Simulation summary

According to G0W0 with the Bethe-Salpeter equation (from r2SCAN), rhombohedral CsLuO$_2$ in No. 166 (remark: estimated for the indirect exciton, with the direct one at 4.48 eV) has a calculated optical energy gap from BSE on top of G0W0 of 4.13 eV.